Sn₂CdZnPb₄Te₈ (space group #139) was studied in PET-OMat-S (machine-learned potential) (remark: doubtful: the cell and its end members may not have kept one structure), where its alloy formation enthalpy from the P4/mmm parent compounds Pb₂CdSnTe₄ and Pb₂ZnSnTe₄ equals -3.633 meV atom⁻¹.